DFT results

Rb2K2CdP2(11-20) [R-3m], film 8.7 angstroms in thickness
functional: MACE-MPA-0 (machine-learned potential)
specific surface energy: 0.2 J m⁻²

CoAuSn4, (10-10)-oriented film, approx. thickness: 8 Å, orientation: {211} (parent cubic basis), substitution: In for outermost Sn
functional: GGA-PBEsol
calculated bandgap: 0.0 eV